DFT results

PBEsol gives random substitution of nitrogen by oxygen in W2N [I41/amd, #141] (c = 12.0/100 per lattice site, or 36% relative to N sites only) an RMS atomic displacement from lattice sites of 0.14 Å and a largest principal strain against the perfect crystal at equal volume (in any cell, uncertain by up to 2 points) of 2.8 %.

PBEsol gives random substitution of tantalum by aluminum in Ta2N [P-3m1, #164] (c = 3.0/100 per lattice site, or 5% relative to Ta sites only) an RMS atomic displacement from lattice sites of 0.04 Å and a largest principal strain against the perfect crystal at equal volume (in any cell, uncertain by up to 2 points) of 0.8 %.

PBEsol gives H atoms randomly occupying interstitial sites in RuAl [Pm-3m, #221] (c = 6.1/100 per lattice site) an RMS atomic displacement from lattice sites of 0.05 Å, a largest principal strain against the perfect crystal at equal volume (in any cell, uncertain by up to 2 points) of 0.1 %, a mean number of aluminum neighbours around an interstitial of 2 and a mean number of ruthenium neighbours around an interstitial of 2.

PBEsol gives randomly placed Si atoms on Cr sites in Cr3Si [Pm-3n] (6.2 per 100 lattice sites, or 8% of the Cr sites) an RMS atomic displacement from lattice sites of 0.04 Å and a largest principal strain against the perfect crystal at equal volume (in any cell, uncertain by up to 2 points) of 0.2 %.